Formula; Symmetry; Case; Functional; Remark; Result
orthorhombic As4Cd2Ge; Pnma, orthorhombic; Mn_Cd defect, on 1 of 8 sublattice sites; PBEsol+SOC; doubtful: the moment doesn't fit the electron count, so bands are partly filled on this k-mesh; "total spin moment per cell 4.885 Bohr magnetons; largest on-site spin moment 4.079 Bohr magnetons; largest single-atom μ_orb (magnitude) 0.009 Bohr magnetons"
Sr2PtH6; Cmce; neutral Sr vacancy, 36-atom cell, from the pure elements; PET-OMat-S (machine-learned potential); -; formation enthalpy 4.81 eV
SrPd2Sb2; P4/nmm; (100) surface, 13.9 Å film; DFT-r2SCAN; -; electronic density of states near the Fermi level (within about 0.2 eV) 0.450 states/eV per atom
Zr3Co2PdAl3; P-62m; -; DFT-HSE06; doubtful: it includes the strain energy of another functional's geometry; E_f -0.56 eV per atom